Calculations on an osmium-for-nitrogen substitution in tantalum nitride (space group P$\bar{6}$2m) (element-rich limits at μ$_i$ = μ$_i$(pure element) or where a vacancy formation energy reaches zero, other compounds neglected) with DFT-r2SCAN (remark: not checked against measurements; may not be converged with the cell's size) yield a dissolution energy of Os from bulk Os (Ta-rich) of 6.17 eV and a dissolution energy of Os from bulk Os (N-rich) of 8.87 eV.
Calculations on an yttrium-for-aluminum substitution in OsAl (space group Pm$\bar{3}$m) with RPBE on r2SCAN geometries (remark: not checked against measurements) yield a solution energy of Y relative to bulk Y and bulk Al of 1.98 eV.
Calculations on a zinc-for-silicon substitution in trimolybdenum silicide (space group Pm$\bar{3}$n) (element-rich limits at μ$_i$ = μ$_i$(pure element) or where a vacancy formation energy reaches zero, other compounds neglected) with optB86b-vdW on r2SCAN geometries (remark: not checked against measurements) yield a dissolution energy of Zn from bulk Zn (Mo-rich) of -0.15 eV and a dissolution energy of Zn from bulk Zn (Si-rich) of 1.07 eV.
Calculations on interstitially incorporated Al in amorphous Ge$_2$As$_3$Se$_5$ (charge +1, Fermi level at the gap centre, ⟨lowest-energy site⟩ averaged over the simulation cells) with HSE06 on r2SCAN geometries (remark: not checked against measurements; a learned potential made the glass; the guest binds to a flaw of the glass in some cells) yield a solution energy relative to a free Al atom of -4.57 eV.
Calculations on an extra Be atom in fluorosilicate glass (SiOF) with 7% F (charge +2, Fermi level at mid-gap, mean over cells' lowest sites) with DFT-r2SCAN (remark: not checked against measurements; the glass is a bond-switching model) yield a formation energy in the Be-rich limit (bulk Be reference) of 1.45 eV and a solution energy relative to a free Be atom of -2.34 eV.
Calculations on a magnesium-for-vanadium substitution in vanadium aluminum carbide (space group P6$_3$/mmc) with optB86b-vdW on r2SCAN geometries (remark: not checked against measurements) yield a solution energy of Mg relative to bulk Mg and bulk V of 2.09 eV.
Calculations on an extra Co atom in amorphous Hf2Si2O5N2 (charge +2, Fermi level at mid-gap, mean over cells' lowest sites) with DFT-r2SCAN (remark: not checked against measurements; a learned potential made the glass) yield a formation energy in the Co-rich limit (bulk Co reference) of 1.30 eV and a solution energy relative to a free Co atom of -3.33 eV.
Calculations on N trapped at a vacancy of Al in Ta$_2$AlC (space group P6$_3$/mmc) (N with 3 Al and 2 Ta neighbors, incl. Al vacancy formation, μ_N from NH$_3$ with H$_2$ as product, μ_Al from pure Al) with DFT-r2SCAN (remark: not checked against measurements; a site further from the vacancy may bind it more) yield an E$_{sol}$ (no ZPE) of 2.42 eV and a ZPE-corrected solution energy of 2.01 eV.
Calculations on interstitially incorporated Ir in amorphous LaAlO$_3$ (charge +1, Fermi level at the gap centre, ⟨lowest-energy site⟩ averaged over the simulation cells) with DD-PBE0 on r2SCAN geometries (remark: not checked against measurements; a learned potential made the glass) yield a solution energy relative to a free Ir atom of -3.87 eV.
With RPBE on r2SCAN geometries, we obtain for a tantalum-for-zirconium substitution in zirconium disilicide (space group Cmcm) (element-rich limits at μ$_i$ = μ$_i$(pure element) or where a vacancy formation energy reaches zero, other compounds neglected) (remark: not checked against measurements) a dissolution energy of Ta from bulk Ta (Zr-rich) of 1.05 eV and a dissolution energy of Ta from bulk Ta (Si-rich) of -0.61 eV.
With r2SCAN+rVV10 on r2SCAN geometries, we obtain for interstitially incorporated Co in amorphous Ta$_2$O$_5$ (charge +3, Fermi level at the gap centre, ⟨lowest-energy site⟩ averaged over the simulation cells) (remark: not checked against measurements; a learned potential made the glass) a formation energy in the Co-rich limit (bulk Co reference) of 0.02 eV and a solution energy relative to a free Co atom of -4.88 eV.
Calculations on one H2O molecule in SnO$_2$ in non-crystalline form (guest in the most stable position of one cell, its centre 2.27 Å from the nearest atom of the empty glass, nearest guest–host pair H–O at 1.40 Å) with rev-vdW-DF2 on r2SCAN+rVV10 geometries (remark: not checked against measurements; a learned potential made the glass; for the intact gas, which may also react with the glass) yield a dissolution energy (referenced to the free gas, negative if favorable) of -0.46 eV.
Calculations on an extra Ru atom in amorphous As2Se3 (charge +1, Fermi level at mid-gap, mean over cells' lowest sites) with PBEsol on r2SCAN geometries (remark: not checked against measurements; a learned potential made the glass; the guest binds to a flaw of the glass in some cells) yield a formation energy in the Ru-rich limit (bulk Ru reference) of 0.08 eV and a solution energy relative to a free Ru atom of -7.69 eV.
With PBEsol on r2SCAN geometries, we obtain for Pt on Si's site in RhSi (space group Pnma) (remark: not checked against measurements) a solution energy of Pt relative to bulk Pt and bulk Si of 3.17 eV.
Calculations on interstitial Li in HfB2 (space group P6/mmm) with RPBE on r2SCAN geometries (remark: not checked against measurements; may not be converged with the cell's size) yield a Li defect formation energy (reference: elemental bulk Li) of 6.57 eV.
Calculations on Bi on Al's site in Mo3Al (space group Pm-3n) with RPBE on r2SCAN geometries (remark: not checked against measurements) yield a solution energy of Bi relative to bulk Bi and bulk Al of 2.95 eV.
Calculations on one N2 molecule in GeSe in non-crystalline form (guest in the most stable position of one cell, its centre 2.22 Å from the nearest atom of the empty glass, nearest guest–host pair N–Ge at 2.95 Å) with PBE0-D3(BJ) on r2SCAN+rVV10 geometries (remark: not checked against measurements; a learned potential made the glass; bonds of the glass change) yield a dissolution energy (referenced to the free gas, negative if favorable) of 0.18 eV.
Calculations on a rhodium-for-carbon substitution in ditungsten carbide (space group P$\bar{3}$1m) (most favorable crystallographically distinct site) with PBEsol on r2SCAN geometries (remark: not checked against measurements) yield a defect formation energy of dissolved Rh, carbon chemical potential from diamond, Rh from its bulk of 4.49 eV.
Calculations on an antimony-for-nickel substitution in nickel monoaluminide (space group Pm$\bar{3}$m) (element-rich limits at μ$_i$ = μ$_i$(pure element) or where a vacancy formation energy reaches zero, other compounds neglected) with RPBE on r2SCAN geometries (remark: not checked against measurements; may not be converged with the cell's size) yield a dissolution energy of Sb from bulk Sb (Ni-rich) of 3.87 eV and a dissolution energy of Sb from bulk Sb (Al-rich) of 2.83 eV.
Calculations on a nickel-for-tantalum substitution in tantalum diboride (space group P6/mmm) with PBEsol on r2SCAN geometries (remark: not checked against measurements) yield a solution energy of Ni relative to bulk Ni and bulk Ta of 1.36 eV.
With optB86b-vdW on r2SCAN geometries, we obtain for chromium at an interstitial site in zirconium carbide (space group Fm$\bar{3}$m) (remark: not checked against measurements) a Cr defect formation energy (reference: elemental bulk Cr) of 6.11 eV.
Calculations on one He atom in amorphous Si$_{44}$O$_{66}$ cell representing SiOₓ at x = 1.5 (guest in the most stable position of one cell, its centre 3.01 Å from the nearest atom of the empty glass, nearest guest–host pair He–O at 3.02 Å) with rev-vdW-DF2 on r2SCAN+rVV10 geometries (remark: not checked against measurements; the glass is a bond-switching model) yield a dissolution energy (referenced to the free gas, negative if favorable) of -0.05 eV.
Calculations on N trapped at a vacancy of P in molybdenum phosphide (space group P$\bar{6}$m2) (N coordination: 6 Mo, incl. E$_f$(V_P) vs. elemental P, N source: NH$_3$, H$_2$ released) with RPBE on rescaled r2SCAN geometries (remark: not checked against measurements) yield an E$_{sol}$ (no ZPE) of 3.23 eV and a ΔE$_{sol}$ (with r2SCAN ZPE correction) of 2.79 eV.
With DFT-r2SCAN, we obtain for Pt on Al's site in Ru2Al3 (space group I4/mmm) (the lowest of the inequivalent sites, rich limits set by the pure elements or spontaneous vacancies, ignoring other compounds) (remark: not checked against measurements) a dissolution energy of Pt from bulk Pt (Ru-rich) of 0.30 eV and a dissolution energy of Pt from bulk Pt (Al-rich) of 1.58 eV.
Calculations on interstitial In in IrO2 (space group P42/mnm) with optB86b-vdW on r2SCAN geometries (remark: not checked against measurements) yield an In defect formation energy (reference: elemental bulk In) of 4.51 eV.
Calculations on an extra Be atom in amorphous Ta4N5 (relaxed from the largest voids, mean over sites) with PBEsol on r2SCAN geometries (remark: not checked against measurements; a learned potential made the glass; an estimate, as the glass settled further at some sites) yield a formation energy in the Be-rich limit (bulk Be reference) of -0.60 eV.
Calculations on a germanium-for-zirconium substitution in zirconium diboride (space group P6/mmm) (element-rich limits at μ$_i$ = μ$_i$(pure element) or where a vacancy formation energy reaches zero, other compounds neglected) with PBEsol on r2SCAN geometries (remark: not checked against measurements; may not be converged with the cell's size) yield a dissolution energy of Ge from bulk Ge (Zr-rich) of 6.19 eV and a dissolution energy of Ge from bulk Ge (B-rich) of 2.94 eV.
With RPBE on r2SCAN geometries, we obtain for interstitially incorporated Zr in amorphous TiSi (initial guess: largest voids, structure relaxed, mean across sites) (remark: not checked against measurements; a learned potential made the glass) a formation energy in the Zr-rich limit (bulk Zr reference) of -0.49 eV.
With r2SCAN+rVV10 on r2SCAN geometries, we obtain for interstitially incorporated Ge in amorphous Ta$_2$O$_5$ (charge +2, Fermi level at the gap centre, ⟨lowest-energy site⟩ averaged over the simulation cells) (remark: not checked against measurements; a learned potential made the glass) a formation energy in the Ge-rich limit (bulk Ge reference) of -0.94 eV and a solution energy relative to a free Ge atom of -5.00 eV.
With PBEsol on r2SCAN geometries, we obtain for an extra Ni atom in amorphous Al3O3N (charge +1, Fermi level at mid-gap, mean over cells' lowest sites) (remark: not checked against measurements; a learned potential made the glass; the glass settled further in some cells) a formation energy in the Ni-rich limit (bulk Ni reference) of 2.03 eV and a solution energy relative to a free Ni atom of -3.43 eV.
With DFT-r2SCAN, we obtain for Ar trapped at a vacancy of Si in iridium monosilicide (space group Pnma) (Ar neighbors: 6 Ir + 2 Si, incl. vacancy formation energy, μ(Ar) from Ar(g), μ(Si) from elemental Si) (remark: not checked against measurements) an E$_{sol}$ (no ZPE) of 8.25 eV and a ZPE-corrected solution energy of 8.29 eV.
Calculations on a rhenium-for-rhodium substitution in rhodium aluminide (space group Pm$\bar{3}$m) (element-rich limits at μ$_i$ = μ$_i$(pure element) or where a vacancy formation energy reaches zero, other compounds neglected) with RPBE on r2SCAN geometries (remark: not checked against measurements) yield a dissolution energy of Re from bulk Re (Rh-rich) of 1.50 eV and a dissolution energy of Re from bulk Re (Al-rich) of -0.09 eV.